Simulation summary

With r2SCAN+rVV10, we obtain for Ca-substituted m-phase ZrO2 (P21/c) with a Ca cation fraction of 3.12% and a compensating O-vacancy fraction of 1.56% (in-plane lattice fixed to the polar phase's (001) plane at -3% biaxial strain, most stable orientation of this phase, one Zr31CaO63 special quasirandom structure) an average Bader charge per Ca atom of 1.56 e, an average Bader charge per Zr atom of 2.67 e and an average Bader charge per O atom of -1.34 e.
With r2SCAN+rVV10//rev-vdW-DF2, we obtain for the surface reaction SiI2OCH3_ads → CH3O_ads + SiI2_ads on NbSi2(10-12), Si termination (remark: the same calculation in rev-vdW-DF2 missed its lab check) a transition-state energy relative to the adsorbed reactant of 0.29 eV.
With rev-vdW-DF2, we obtain for the reaction Mo(N(CH3)2)2* → Mo(CH3NCH2)(N(CH3)2)* + H* on Si-terminated Mo3Si(110) (remark: this method missed its lab check; the barrier may be too low, as DFT didn't follow the whole path) a transition-state energy relative to the adsorbed reactant of 0.99 eV.
With scalar-relativistic PBE0, we obtain for an isolated system of one neutral lithium atom and one neutral bismuth atom (ΔE = E_pair − ΣE_atom, lowest electronic state identified) (remark: not checked against measurements) a V(r = 0.4 Å) of 812.9 eV, a V(r = 0.45 Å) of 591.5 eV, a V(r = 0.5 Å) of 441.7 eV and a V(r = 0.6 Å) of 262.4 eV.
With r2SCAN on r2SCAN+rVV10 geometries, we obtain for one NH3 molecule in amorphous SiBCN with 8% H (modelled as Si28B24N54C8H10) (at one cell's lowest site, centred 2.45 Å from the nearest atom of the undisturbed glass, closest contact H to N 1.75 Å) (remark: not checked against measurements; the glass is a bond-switching model; for the intact gas, which may also react with the glass) a solution energy (relative to the free gas, negative if bound) of -1.61 eV.
With HSE06, we obtain for interstitial Cu in diamond cubic Si in Fd-3m (net spin 0 μB at charge +1 and 1 μB at charge 0) (remark: depends on the cell's size) a configuration-coordinate difference ΔQ between the q = +1 and q = 0 equilibrium geometries of 0.23 amu^½ Å and a peak atomic displacement for the +1/0 charge-state pair of 0.01 Å.
Calculations on rs-MgO (16-f.u. supercell, 2 Mg replaced with Be) ((001) epilayer with -2% biaxial strain, single SQS realization, P1 symmetry, pseudocubic lattice constants a ≤ b) with r2SCAN+rVV10 (remark: this method missed its lab check; r2SCAN+rVV10 missed a lab check of how strain shifts anatase's soft mode) yield a soft phonon frequency for polarization along a of 425 cm-1, a soft-mode frequency (E ∥ b) of 408 cm-1, a c-axis soft-mode frequency of 410 cm-1, a Δε_soft/ε_ion along a of 0.10, a soft-mode fraction of the ionic dielectric constant along b of 0.17 and a soft-mode share of the c-axis lattice permittivity of 0.10.
With r2SCAN+rVV10//rev-vdW-DF2, we obtain for the reaction Co(iPr-amd)* → Co(CH3CH(CH2)NC(CH3)NCH(CH3)CH3)* + H* on Co(0001) (iPr-amd: N,N'-diisopropylacetamidinate) (remark: the same calculation in rev-vdW-DF2 missed its lab check; its magnetic state may differ from rev-vdW-DF2's) a transition-state energy relative to the adsorbed reactant of 1.03 eV.
Calculations on Cu on Co's site in CoSi2 in Fm-3m with RPBE (remark: not checked against measurements) yield a defect formation energy relative to the lowest-energy Cu site at the Co-rich limit where a native defect becomes spontaneous of 0.00 eV, a defect formation energy relative to the lowest-energy Cu site at the Si-rich limit where a native defect becomes spontaneous of 0.00 eV and a formation energy relative to the most stable Cu site, at the midpoint of the chemical potential range of 0.00 eV.
Calculations on B-substituted m-phase HfO2 (P21/c) with a B cation fraction of 12.5% and a compensating O-vacancy fraction of 3.12% (no applied stress, one SQS realization with cell contents Hf28B4O62) with PBEsol (remark: not checked against measurements) yield a minimum pseudocubic lattice parameter of 5.109 Å, a length of the middle pseudocubic axis of 5.132 Å and a longest pseudocubic lattice parameter of 5.265 Å.
Calculations on Te on Pt's site at the coherent twin boundary on (111) in Pt in Fm-3m with r²SCAN (remark: not checked against measurements) yield a segregation energy at the site closest to the fault plane (negative = bound) of -0.152 eV.
Calculations on a vacancy of O in wurtzite ZnO in P63mc (charge +2, atom: Zn with 3 O at 1.89 to 1.90 Å, 2.4 Å from the defect) with HSE06 ΔSCF on r2SCAN geometries (remark: such values missed their lab check, which had only other elements) yield a Zn 2p core-level binding energy shift from the defect-free crystal of 1.81 eV.
With HISS, we obtain for hydrogen interstitial (H_i) in amorphous Ga-Zn oxide with Ga:Zn = 1:2 (simulation cell of 156 atoms, sample ID 6, Fermi level at the conduction band bottom, energies vs. ½H2) (remark: a learned potential made the glass; not checked against measurements; includes a lasting rearrangement of the glass) a formation energy at the energetically preferred site for a hydroxyl beside a pair of trapped electrons, net charge -1 of -0.04 eV.
Calculations on the reaction W(CO)4(NH3)(g) + e⁻ → W(CO)4⁻(g) + NH3(g) with ωB97M-V//ωB97X-D3(BJ) (remark: not checked against measurements) yield an Eth (thermochemical, 0 K) of -0.34 eV.
Calculations on Ta substituting for B in free-standing single-layer h-BN with HSE06 (remark: the conduction band edge is a weakly bound state; such values missed their lab check) yield an Ec − ε(2+/+) of 7.02 eV, a donor ionization energy (+/0) of 3.27 eV and an Ec − ε(0/-) of 0.59 eV.
With r²SCAN, we obtain for an O atom (neighbours In at 2.12 Å (which has 4 O), In at 2.13 Å (6 O), In at 2.15 Å (5 O); 2.91 Å from the defect) at an O vacancy (charge +1; the missing O was bonded to 1 In and 3 Zn; nearest metals Zn at 2.0 Å, In at 2.0 Å, Zn at 2.3 Å, Zn at 2.4 Å and Zn at 3.6 Å) in a-In-Zn-O (cation ratio In:Zn = 1:5) (remark: a learned potential made the glass; this form is never the stable one in HSE06) a site-projected s spin magnetisation (PAW sphere) of 0.005 electrons and a p-projected spin density integrated over the atomic PAW sphere of 0.069 electrons.
With r2SCAN+rVV10, we obtain for N2H4 adsorbed on a free monolayer of MoS2 (coverage 0.72 per nm², intact) (remark: not checked against measurements) an E_ads (negative for stable adsorption) of -0.28 eV.
With RPBE//r2SCAN+rVV10, we obtain for the etch reaction AlF3(s) + 2 THF(g) → AlF3(THF)2(g) of periodic bulk crystal of AlF3 in R-3c (remark: only r2SCAN+rVV10 has a lab check's verdict) a net reaction energy per atom removed of 0.40 eV.
With PBE0-D3(BJ)//ωB97X-D3(BJ), we obtain for gaseous TiCl3(NHtBu) (name: (tert-butylamido)trichlorotitanium) (remark: not checked against measurements; the ion is at best metastable) an IE_ad of 8.76 eV.
With HSE06 ΔSCF on r2SCAN+rVV10 geometries, we obtain for an N atom (in C8H26N4Zr; bonded to H, 2 C and Zr; donating an H bond to O; one of 2 alike) of reacted Zr(NMe2)4 (turned into C8H26N4Zr (with H2 from the slab, on O)) on 4H-SiC(0001) with each outermost Si capped by one OH (adsorbed at a surface density of 1.02 × 10¹⁴ per cm²) (remark: not checked against measurements; an idealized termination; other products may be lower) a core-level shift (CLS) of N 1s relative to N with 2 C and one Zr as bonded neighbours in the isolated Zr(NMe2)4 molecule of 1.05 eV.
With PBE0-D3(BJ), we obtain for the gas-phase reaction MoO2F → MoO2 + F a ΔH_298K of reaction of 557.6 kJ mol⁻¹ and an entropy change on reaction at a temperature of 298 K and a pressure of 1 bar of 126 J/(mol K).
Calculations on the bcc W(110) / 7 atomic planes of N-terminated rock-salt TiN(111) / hcp Ru(0001) junction (stacking sequence from the bottom, 10:9:12 surface-cell match, coherency strain at most 3.1%, relative azimuthal rotation of close-packed rows between neighbours 0° then 29°) with r²SCAN (remark: an idealized interface) yield a Bader charge transfer per unit area, bottom W (positive when this W donates electrons) of 10.4 e/nm², an electrons lost per unit area by the TiN (Bader analysis, negative if gained) of -15.3 e/nm² and a top Ru net Bader charge per unit interface area of 5.0 e/nm².
With optB88-vdW//rev-vdW-DF2, we obtain for the CH3CCH + O → CH2CCH + OH reaction with all species adsorbed on W(110) (remark: the same calculation in rev-vdW-DF2 missed its lab check) an energy barrier measured from the isolated adsorbed reactants of 1.78 eV.
Calculations on wurtzite GaN with 50% Sc on the cation sublattice ((0001) film, 0% epitaxial strain, one Ga24Sc24N48 SQS supercell, single-domain state) with PBEsol (remark: not checked against measurements) yield a piezoelectric tensor element e33 of 2.76 C/m², a piezoelectric tensor element e31 of -0.61 C/m², a piezoelectric tensor element e15 of -0.19 C/m² and an effective e31 of a clamped film of -3.10 C/m².
With PBE0-D3(BJ)//ωB97X-D3(BJ), we obtain for the gas-phase dissociative electron attachment e⁻ + MoCl5(NHMe) → MoCl5 + NHMe⁻ (remark: not checked against measurements) an Eth (thermochemical, 0 K) of 1.13 eV.
With r2SCAN on r2SCAN+rVV10 geometries, we obtain for the reaction Hf-O + HCl → Hf-Cl + H-O of one molecule with one Hf-O bond in amorphous phase of HfO2 (lowest-lying among such bonds considered) (remark: the same calculation in r2SCAN+rVV10 missed its lab check on reaction energies; a learned potential made the glass; the search is unsure in glasses with a metal; the attacked bond doesn't fully break) a ΔE_rxn (vs. free molecule + empty glass, negative = favourable) of -0.25 eV.
With LDA, we obtain for wurtzite GaN with 8.33% Y on the cation sublattice (film orientation (0001), biaxial strain +1%, one Ga44Y4N48 SQS, switching path: uniform, via layered hexagonal) (remark: the same calculation in r2SCAN+rVV10 missed its lab check; real films switch at far lower fields) an intrinsic Ec from the steepest slope of the path (forward) of 37.7 MV/cm and an intrinsic Ec from the steepest slope of the path (backward) of 37.8 MV/cm.
With r2SCAN+rVV10, we obtain for H2 adsorbed on a full inhibitor layer of (dimethylamino)trimethylsilane (bound by SiMe3(NMe2) → SiC5H14N* + ½ H2; 1.9 per nm²) on pristine Ru(0001) (1.57 nm² of surface per supercell) (remark: this method missed its lab check on layers' densities and losses; includes a rearrangement of the surface; the adsorbed molecule has a nearly broken bond) a molecular adsorption energy (negative if bound) of -0.32 eV.
With a mean-field microkinetic model on rev-vdW-DF2 (worse than guessing on published processes), we obtain for thermal ALD, film: WSi2, starting surface: tetragonal WSi2(112), Si-terminated, pulse sequence: W(C6H6)2, SiHCl3, H2 (doses: 10 Pa for 2 s then 100 Pa for 10 s then 100 Pa for 10 s, with 5 s purges) (remark: this model missed its lab check; the model has no sink for the precursor's carbon, so any that stays limits growth; some by-products' volatility is assumed; no growth of WSi2, with solid WC favoured; that may be false, as this functional puts deposition too far uphill) a net areal density of Si atoms added per cycle at 400 °C of 0.12 atoms/nm² and a net areal density of W atoms added per cycle at 400 °C of 0.057 atoms/nm².
Calculations on Si3Ge in the P-4m2 structure with 12.5% Bi occupancy of the Ge sublattice (1.5×10²¹ cm⁻³) (long-range-ordered alloy, regularly spaced neutral dopants, constrained to the pristine r2SCAN cell, no SO coupling) with TASK on r2SCAN geometries (remark: the same calculation in HSE06 missed its lab check) yield an electron optical mass (pristine host, rigid-band model, same carrier concentration) of 0.453 m_0 and an unscreened plasma energy of the undoped host in the rigid-band approximation at the same electron concentration of 2.14 eV.
Calculations on the gas-phase oxygen transfer Ru(PhEt) + N2O → RuO(PhEt) + N2 (PhEt: ethylbenzene) with PBE0-D3(BJ)//ωB97X-D3(BJ) (ωB97X-V for some structures) (remark: the same calculation in ωB97M-V missed its lab check on transition metals' reaction enthalpies) yield a 298 K reaction enthalpy of -300.4 kJ mol⁻¹.
With r2SCAN+rVV10, we obtain for Ti(NEtMe)4 adsorbed on bare Cu(111) (not dissociated, surface concentration 0.67E14 cm-2) a q_ads (Bader, net) of 0.07 e and a change in surface work function due to the adsorbate of -1.58 eV.